Calculated properties

B3KO7Se [#14] / DFT-r2SCAN / α_h: 13.0 / mean energy of the longitudinal polar phonons: 57 meV
CoMg2O6W [#146] / r²SCAN+U / P_sp: 83.0 μC cm⁻² / upper bound on the polarization switching barrier: 72.7 meV/atom
tetragonal PdO [P42/mmc], electrons / r²SCAN+SOC (remark: The undoped crystal's own electrons and holes change the coefficient by 10 μV/K or more up to 10²¹ per cm³ at 300 K, up to 10²¹ at 600 K and up to 10²¹ at 900 K, and the second set's often at heavier doping and lower temperature too. Those values, of which some even have their sign reversed, hang on the overlap, and on giving electrons and holes the same relaxation time. r2SCAN can close a real gap) / Seebeck coefficient S at T = 900 K and doping concentration 1e+18 cm⁻³: 26 μV/K / Seebeck coefficient S at T = 900 K and doping concentration 1e+19 cm⁻³: 26 μV/K / Seebeck coefficient S at T = 900 K and doping concentration 1e+20 cm⁻³: 22 μV/K / Seebeck coefficient S at T = 900 K and doping concentration 1e+21 cm⁻³: -13 μV/K
AgCrSe2 [#160] / r²SCAN and PBEsol+U / elastic constant C11: 106 GPa / elastic constant C12: 39.5 GPa / elastic constant C13: 54.0 GPa / elastic constant C33: 146 GPa / elastic constant C44: 17.2 GPa / elastic constant C14: -3.9 GPa
AlBaF6In [#156] / DFT-r2SCAN / E_form: -3.5 eV per atom
Ba3TeS2 [P-3m1] / r²SCAN+SOC / intrinsic a-axis thermopower at 900 K: -500 μV/K / intrinsic c-axis thermopower at 900 K: -1054 μV/K
BiNb3O9 [#11], electrons as charge carriers / HSE06+SOC / Seebeck coefficient S at T = 900 K and doping concentration 1e+18 cm⁻³: -746 μV/K / Seebeck coefficient S at T = 900 K and doping concentration 1e+19 cm⁻³: -548 μV/K / Seebeck coefficient S at T = 900 K and doping concentration 1e+20 cm⁻³: -351 μV/K / Seebeck coefficient S at T = 900 K and doping concentration 1e+21 cm⁻³: -159 μV/K
H6K2O6Pb [#148], evaluated at temperature T = 300 K / DFT-r2SCAN / cutoff frequency for 50% of the phonon heat transport: 44 cm⁻¹ / cutoff frequency for 90% of the phonon heat transport: 173 cm⁻¹
Cu2O3 [#65] / DFT-r2SCAN / vibrational free energy F_vib at T = 50 K: 67 meV/atom / vibrational free energy F_vib at T = 100 K: 66 meV/atom / vibrational free energy F_vib at T = 200 K: 58 meV/atom / vibrational free energy F_vib at T = 298 K: 43 meV/atom / vibrational free energy F_vib at T = 600 K: -40 meV/atom / vibrational free energy F_vib at T = 1000 K: -206 meV/atom
BiO6PdSb [#149], electrons as charge carriers / HSE06+SOC / Seebeck coefficient S at T = 900 K and doping concentration 1e+18 cm⁻³: -553 μV/K / Seebeck coefficient S at T = 900 K and doping concentration 1e+19 cm⁻³: -357 μV/K / Seebeck coefficient S at T = 900 K and doping concentration 1e+20 cm⁻³: -178 μV/K / Seebeck coefficient S at T = 900 K and doping concentration 1e+21 cm⁻³: -89 μV/K
O15S2Sb6 [#37] / DFT-r2SCAN / low-frequency dielectric constant: 24
BiCoO5P [#14], evaluated at temperature T = 600 K / r²SCAN+U / phononic part of the thermal conductivity: 1.4 W m-1 K-1 / lattice thermal conductivity κ_l in the absence of isotopic disorder: 1.4 W m-1 K-1 / lattice thermal conductivity including grain-boundary scattering (100 nm grains): 1.2 W m-1 K-1 / lattice thermal diffusivity α_L: 0.48 mm²/s / C_V per unit volume: 2.89 MJ/(m³ K) / heat-capacity-weighted anharmonic linewidth (% of frequency): 6.2
Al10Si2O19 [Pm] / DFT-r2SCAN / ε_∞: 2.64 / ionic part of the relative permittivity: 3.59 / index of refraction: 1.62 / birefringence: 0.039 / sub-bandgap reflectance: 0.056 / electronic contribution to the polarizability: 29.2 Å³ per formula unit
CaO4Se [#64], positive charge carriers (holes) / r²SCAN+SOC / Seebeck coefficient S at T = 600 K and doping concentration 1e+18 cm⁻³: 794 μV/K / Seebeck coefficient S at T = 600 K and doping concentration 1e+19 cm⁻³: 596 μV/K / Seebeck coefficient S at T = 600 K and doping concentration 1e+20 cm⁻³: 398 μV/K / Seebeck coefficient S at T = 600 K and doping concentration 1e+21 cm⁻³: 207 μV/K
Ga2MnMoO6 [#15], evaluated at temperature T = 600 K / r²SCAN+U / phononic part of the thermal conductivity: 5.1 W m-1 K-1 / lattice thermal conductivity κ_l in the absence of isotopic disorder: 5.2 W m-1 K-1 / lattice thermal conductivity including grain-boundary scattering (100 nm grains): 3.6 W m-1 K-1 / lattice thermal diffusivity α_L: 1.6 mm²/s / C_V per unit volume: 3.26 MJ/(m³ K) / heat-capacity-weighted anharmonic linewidth (% of frequency): 3.4
Pt2In2O7 [Fd-3m], holes / HSE06+SOC / Seebeck coefficient S at T = 300 K and doping concentration 1e+18 cm⁻³: 583 μV/K / Seebeck coefficient S at T = 300 K and doping concentration 1e+19 cm⁻³: 386 μV/K / Seebeck coefficient S at T = 300 K and doping concentration 1e+20 cm⁻³: 200 μV/K / Seebeck coefficient S at T = 300 K and doping concentration 1e+21 cm⁻³: 74 μV/K
K2PtF6 [P-3m1], at 300 K / DFT-r2SCAN / phonon frequency below which 50% of the heat is carried for a grain size of 100 nm: 48 cm⁻¹ / phonon frequency below which 90% of the heat is carried for a grain size of 100 nm: 223 cm⁻¹
Cs2P3 [#69] / r²SCAN+SOC (remark: The undoped crystal's own electrons and holes change the coefficient by 10 μV/K or more up to 10¹⁸ per cm³ at 900 K, and the second set's often at heavier doping and lower temperature too. Those values hang on the gap, and on giving electrons and holes the same relaxation time. r2SCAN usually makes a gap too narrow. HSE06 gives these bands a gap of 1.37 eV) / undoped conductivity σ along lattice vector a divided by scattering time τ at 600 K: 8.7e-05 ×10¹⁸ per Ω m s / undoped conductivity σ along lattice vector a divided by scattering time τ at 900 K: 0.0058 ×10¹⁸ per Ω m s / b-axis electrical conductivity per relaxation time σ/τ of the undoped material at 600 K: 0.00021 ×10¹⁸ per Ω m s / b-axis electrical conductivity per relaxation time σ/τ of the undoped material at 900 K: 0.012 ×10¹⁸ per Ω m s / intrinsic c-axis conductivity normalised by the relaxation time τ at 600 K: 0.00025 ×10¹⁸ per Ω m s / intrinsic c-axis conductivity normalised by the relaxation time τ at 900 K: 0.013 ×10¹⁸ per Ω m s
GaLaOSe2 [#29] / DFT-r2SCAN / elastic constant C44: 32.8 GPa / elastic constant C55: 31.1 GPa / elastic constant C66: 32.7 GPa
Ba3O11Te4 [#2] / DFT-r2SCAN / shortest Te–O bond length: 1.84 Å / shortest Ba–O bond length: 2.64 Å
BiSbSe3 [#62], evaluated at temperature T = 300 K / r²SCAN+rVV10 / κ_L ∥ a (within one 100 nm grain): 0.63 W m-1 K-1 / single-grain lattice thermal conductivity κ_l (b axis, 100 nm grain): 1.7 W m-1 K-1 / c-axis κ_ph within one 100 nm crystallite: 0.32 W m-1 K-1
ordered CuGa0.5Al0.5SeS [#5] / DFT-r2SCAN / Frohlich constant for electrons: 0.249 / E_b (electron polaron): 9.9 meV / e⁻ polaron eff. mass: 0.19 m0 / α_h: 0.533 / hole-polaron binding energy E_b: 21 meV / mean energy of the longitudinal polar phonons: 40 meV
CrSTe [#216], evaluated at temperature T = 300 K / DFT-r2SCAN / cubic-to-harmonic force ratio in percent at classical thermal displacements: 20 / 100 × τ_4ph⁻¹/τ_total⁻¹ for heat-carrying modes: 8 / tunnelling contribution as a percentage of thermal conductivity: 10
HfO6SrTe [#163], positive charge carriers (holes) / HSE06+SOC / maximum power factor per unit relaxation time (PF/τ) at 300 K: 10 ×10¹⁰ W/(m K² s) / maximum power factor per unit relaxation time (PF/τ) at 600 K: 12 ×10¹⁰ W/(m K² s) / maximum power factor per unit relaxation time (PF/τ) at 900 K: 13 ×10¹⁰ W/(m K² s)
As4CaFe4Rb [#123] / DFT-r2SCAN (remark: has imaginary modes; without LO-TO splitting) / maximum zone-center phonon frequency (no LO-TO splitting): 272 cm⁻¹
PTi [#194] / DFT-r2SCAN / a-axis plasma energy: 3.1 eV / plasma energy along the c axis: 2.2 eV
CoCr2SSe3 [#8] / DFT-r2SCAN / mean on-site interatomic force constant (IFC) for Co: 67 N/m / mean on-site interatomic force constant (IFC) for Cr: 162 N/m / mean on-site interatomic force constant (IFC) for Se: 134 N/m / mean on-site interatomic force constant (IFC) for S: 149 N/m
FeO8Pt3 [#186], evaluated at temperature T = 600 K / DFT-r2SCAN / phononic part of the thermal conductivity: 8.5 W m-1 K-1 / lattice thermal conductivity κ_l in the absence of isotopic disorder: 8.6 W m-1 K-1 / lattice thermal conductivity including grain-boundary scattering (100 nm grains): 5.2 W m-1 K-1 / lattice thermal diffusivity α_L: 2.6 mm²/s / C_V per unit volume: 3.25 MJ/(m³ K) / heat-capacity-weighted anharmonic linewidth (% of frequency): 2.2
BaFS2Y [#123], positive charge carriers (holes) / HSE06+SOC / Seebeck coefficient S at T = 600 K and doping concentration 1e+18 cm⁻³: 566 μV/K / Seebeck coefficient S at T = 600 K and doping concentration 1e+19 cm⁻³: 370 μV/K / Seebeck coefficient S at T = 600 K and doping concentration 1e+20 cm⁻³: 190 μV/K / Seebeck coefficient S at T = 600 K and doping concentration 1e+21 cm⁻³: 91 μV/K
B2CaO8Si2 [#2], electrons as charge carriers / r²SCAN+SOC / peak thermoelectric power factor per relaxation time at 300 K for a thermopower magnitude of 100 μV/K or more: 5.2 ×10¹⁰ W/(m K² s)
CdGeO3 perovskite [Pnma], at 300 K / DFT-r2SCAN / cubic-to-harmonic force ratio in percent at classical thermal displacements: 14 / 100 × τ_4ph⁻¹/τ_total⁻¹ for heat-carrying modes: 7 / tunnelling contribution as a percentage of thermal conductivity: 9
Ba2N2O11Ti6 [#8] / DFT-r2SCAN (remark: without LO-TO splitting) / maximum zone-center phonon frequency (no LO-TO splitting): 861 cm⁻¹